## Nb_Hf defect near the interface between amorphous HfO2 and the amorphous InGaZn4O7 beneath it, 0.8 Å into the amorphous HfO2 from interface 1, at a site bonded to 5 O, Fermi level at the VBM of amorphous InGaZn4O7, against bcc Nb and hcp Hf
HISS results
remark: one site in one model; includes a wider rearrangement of the stack; a hybrid's energy for a metal is a doubtful reference; not checked against measurements
defect formation energy in charge state +1: -1.84 eV

## substitutional N at the C site near the interface between SiO2 and the polar faces of 4H-SiC, 1.5 Å into the 4H-SiC from interface 1, the Si face, (0001), of 4H-SiC against SiO2, at a site bonded to 4 Si, Fermi level at the VBM of 4H-SiC, against N2 molecules and graphite
HSE06 results
remark: one site in one model; not checked against measurements
defect formation energy in charge state +1: -2.43 eV
defect formation energy in charge state 0: 0.66 eV
defect formation energy in charge state -1: 4.08 eV

## RhCl adsorbed on (110)-oriented, Al/Rh-terminated RhAl after prior adsorption of 5.9 Al(CH3) per nm², slab cell with a surface area of 1.01 nm²
optB88-vdW//rev-vdW-DF2 results
remark: the same calculation in rev-vdW-DF2 missed its lab check on clean surfaces
formation energy (reference species: Rh(s), HCl(g), H2(g)): -1.55 eV
adsorption energy relative to that on the clean surface (positive = destabilized): -1.27 eV

## CHCHCCHCHCO adsorbed on the Rh (100) facet
RPBE//rev-vdW-DF2 results
remark: the same calculation in rev-vdW-DF2 missed its lab check
formation energy taking CH4(g), H2O(g) and H2(g) as reference states: 7.64 eV

## P at the In site near the interface of pseudomorphic In0.5Ga0.5As on an InP(001) substrate, 1.0 Å into the InP from interface 1, at a site bonded to 2 As + 2 P, Fermi level at the VBM of In0.5Ga0.5As, against black P and tetragonal In
HISS results
remark: one site in one model; a hybrid's energy for a metal is a doubtful reference; not checked against measurements
defect formation energy in charge state +2: 1.81 eV
defect formation energy in charge state +1: 2.37 eV
defect formation energy in charge state 0: 3.13 eV
defect formation energy in charge state -1: 4.50 eV

## Si vacancy close to the SiO2/strained Si0.75Ge0.25(110) interface (in-plane lattice constant of Si), d = 0.8 Å from interface 1 into Si0.75Ge0.25, O_1Si_3 coordination, Fermi level at the Si0.75Ge0.25 valence-band maximum, Si reference
HISS results
remark: one site in one model; includes a wider rearrangement of the stack; a charge may be bound only by the small cell; not checked against measurements
defect formation energy in charge state 0: 2.40 eV

## O vacancy near the amorphous Y2O3/amorphous SiO2 interface, distance to interface 1 = 0.2 Å, in a-SiO2, neighbors 2 × Si, 1 × Y, EF − E_VBM(a-Y2O3) = 0, μ from the O2 molecule
r²SCAN results
remark: one site in one model; not checked against measurements
defect formation energy in charge state +1: 5.59 eV
defect formation energy in charge state 0: 5.60 eV

## CH2NCH* on Al/Cu-terminated η2-CuAl(001), Miller indices in the b < c < a setting
r²SCAN+rVV10//rev-vdW-DF2 results
remark: the same calculation in rev-vdW-DF2 missed its lab check
formation energy taking CH4(g), NH3(g) and H2(g) as reference states: 2.66 eV

## Mo((CH3)3CN)2(CH3NCH2)(N(CH3)2) adsorbed on Mo/Si-terminated tetragonal MoSi2(110)
RPBE//rev-vdW-DF2 results
remark: the same calculation in rev-vdW-DF2 missed its lab check
formation energy referenced to solid Mo and gas-phase CH4, NH3 and H2: 13.85 eV

## H_i point defect near the interface of a-HfO2 on a-Al2O3, site in a-Al2O3 at 1.9 Å from interface no. 1, bound to 1 O in the +1 state and to 2 Al in the -1 state, Fermi energy at the a-HfO2 valence band edge, vs. H2 molecules
HSE06 results
remark: one site in one model; not converged with the cell's size; not checked against measurements
defect formation energy in charge state -1: 4.34 eV

## Si_Al defect near the interface between amorphous Al2O3 and the amorphous InGa3Zn2O8 beneath it, 5.0 Å into the amorphous Al2O3 from interface 2, at a site bonded to 5 O, Fermi level at the VBM of amorphous InGa3Zn2O8, against Si and fcc Al
HSE06 results
remark: one site in one model; a hybrid's energy for a metal is a doubtful reference; not checked against measurements
defect formation energy in charge state +1: -1.22 eV

## O-precovered Ru(0001) (5.9 O per nm²) with adsorbed HCO, slab cell with a surface area of 1.02 nm²
r²SCAN+rVV10//rev-vdW-DF2 results
remark: the same calculation in rev-vdW-DF2 missed its lab check on clean surfaces
formation energy taking CH4(g), H2O(g) and H2(g) as reference states: 1.29 eV

## V_N near the interfaces of SiO2 on polar-terminated Al0.25Ga0.75N, 5.8 Å into the Al0.25Ga0.75N from interface 2, the N face, (000-1), of Al0.25Ga0.75N against SiO2, at a site bonded to 2 Al + 2 Ga, Fermi level at the VBM of Al0.25Ga0.75N, against N2 molecules
HSE06 results
remark: one site in one model; includes a wider rearrangement of the stack; not checked against measurements
defect formation energy in charge state +2: 0.88 eV
defect formation energy in charge state +1: 1.60 eV
defect formation energy in charge state 0: 4.94 eV
defect formation energy in charge state -1: 8.43 eV

## NH2NH adsorbate on Mo(110) precovered with ethylcyclopentadienyl at an areal density of 2.3 nm⁻², slab cell with a surface area of 1.75 nm²
rev-vdW-DF2 results
remark: this method missed its lab check on clean surfaces
formation energy w.r.t. NH3(g) + H2(g): 0.34 eV

## atomic H adsorbed on Ir(211) precovered with 1.6 (EtCp) per nm², 1.82 nm² cell
rev-vdW-DF2 results
remark: this method missed its lab check on clean surfaces
ΔE_form, H2(g) reference: -0.77 eV

## Ge vacancy near the SiO2/Ge(001) interface, site coordinated to 4 Ge in the Ge layer, 7.7 Å from interface 1, Fermi level at the top of the Ge valence band, with respect to elemental Ge
HISS results
remark: one site in one model; not checked against measurements
defect formation energy in charge state -4: 6.48 eV